Calculated properties

[HSE06+D3(BJ)] an S vacancy near the interface of amorphous HfO2 on monolayer WS2, 1.5 Å into the monolayer WS2 from interface 1, at a site bonded to 3 W (remark: one site in one model; one charge is only metastable; this method missed its lab check): vertical level above valence band of monolayer WS2 (charge -1 to -2) = 2.40 eV, E(q = -2, geometry of q = -1) − E(q = -2, relaxed geometry) = 0.25 eV, vertical level above valence band of monolayer WS2 (charge -2 to -1) = 1.91 eV, E(q = -1, geometry of q = -2) − E(q = -1, relaxed geometry) = 0.25 eV, ΔQ (-1/-2) = 7.4 amu^½ Å